First-principles data

With r2SCAN+rVV10, we obtain for (benzene)(1,3-cyclohexadiene)ruthenium adsorbed on methylated amorphous SiO2 (a model of SiOCH), with 2.8 Si-CH3 and 1.4 OH per nm² (1.45 nm² cell) (remark: one patch of a glass that a learned potential made; the slab may have a lower form) a Δμz of the cell on adsorption, with z along the outward normal and positive meaning positive end outward of 0.13 e Å, a zero-point vibrational energy correction to E_ads of 0.05 eV and an entropy of adsorption in the harmonic approximation at 250 °C and 1 bar of -194 J/(mol K).